| formula | system | method | remark | thermodynamic energy threshold E$_{thr}$ at 0 K [eV] |
|---|---|---|---|---|
| the gas-phase dissociative ionization e⁻ + GeFBr3 → GeBr3 + F⁺ + 2 e⁻ | - | CCSD(T)//ωB97X-D3(BJ) | not checked against measurements | 22.38 |
| dissociative electron attachment to gas-phase YCl$_2$(NCO) forming NCO⁻ and YCl$_2$ | - | ωB97M-V//ωB97X-D3(BJ) | not checked against measurements | 1.85 |
| reaction TaCl$_5$(C$_2$H$_4$)(g) + e⁻ → TaCl$_5$⁺(g) + C$_2$H$_4$(g) + 2e⁻ | - | ωB97M-V//ωB97X-D3(BJ) | not checked against measurements | 10.61 |
| dissociative electron attachment to gas-phase TiH$_2$Cl$_2$ yielding H⁻ and TiHCl$_2$ | - | PBE0-D3(BJ)//ωB97X-D3(BJ) | not checked against measurements | 1.51 |
| the gas-phase dissociative electron attachment e⁻ + SnH2F2 → SnHF2⁻ + H | - | r2SCAN-D4//ωB97X-D3(BJ) | not checked against measurements | 0.06 |
| gas-phase dissociative electron attachment e⁻ + SbMe3 → SbMe2 + CH3⁻ | - | B2GP-PLYP-D3(BJ)//ωB97X-D3(BJ) | not checked against measurements | 2.49 |
| gas-phase dissociative electron attachment e⁻ + SbCl2(NHMe) → SbCl(NHMe) + Cl⁻ | - | PBE0-D3(BJ)//ωB97X-D3(BJ) | not checked against measurements | -0.03 |
| gas-phase dissociative ionization e⁻ + Li(dmae) → Li⁺ + dmae + 2 e⁻ | dmae: 2-dimethylaminoethoxo | r2SCAN-D4//ωB97X-D3(BJ) | not checked against measurements | 9.19 |
| gas-phase dissociative ionization e⁻ + Sn(OtBu)3 → Sn(OtBu)2⁺ + OtBu + 2 e⁻ | - | PBE0-D3(BJ)//ωB97X-D3(BJ) | not checked against measurements | 9.67 |
| gas-phase dissociative ionization e⁻ + AlH2Et → AlH2⁺ + C2H5 + 2 e⁻ | - | B2GP-PLYP-D3(BJ)//ωB97X-D3(BJ) | not checked against measurements | 10.24 |
| gas-phase dissociative ionization e⁻ + CH3C≡CH → C2H⁺ + CH3 + 2 e⁻ | parent molecule: propyne | PBE0-D3(BJ)//ωB97X-D3(BJ) | - | 16.90 |
| gas-phase ion-pair formation e⁻ + Zr(vinyl)(OMe)3 → Zr(vinyl)(OMe)2⁺ + OCH3⁻ + e⁻ | - | PBE0-D3(BJ)//ωB97X-D3(BJ) | not checked against measurements | 9.09 |
| the gas-phase dissociative electron attachment e⁻ + InMe(OMe)2 → InMe(OMe)⁻ + OCH3 | - | ωB97M-V//ωB97X-D3(BJ) | not checked against measurements | 1.32 |
| gas-phase dissociative electron attachment e⁻ + acnac → CH3C(O)CHC(CH3)NCH2 + H⁻ | parent molecule: the neutral radical of the 4-methylamino-3-penten-2-onato ligand | B2GP-PLYP-D3(BJ)//ωB97X-D3(BJ) | not checked against measurements | 1.26 |
| dissociative electron ionisation of isolated RuCl(CO)$_3$ (products: RuCl(CO)$_2$, CO⁺, 2 e⁻) | - | r2SCAN-D4//ωB97X-D3(BJ) | not checked against measurements | 15.11 |
| the gas-phase ion-pair formation e⁻ + La(SH)3 → La(SH)2⁺ + SH⁻ + e⁻ | - | ωB97M-V//ωB97X-D3(BJ) | not checked against measurements | 7.43 |